Mn3FeNi2Al6 (space group Cmmm) was studied in RPA@PBEsol (remark: doubtful: it includes the strain energy of another functional's geometry), where its energy of mixing from MnFeAl2 and MnNiAl2 in the P4/mmm structure equals -7.166 meV/atom.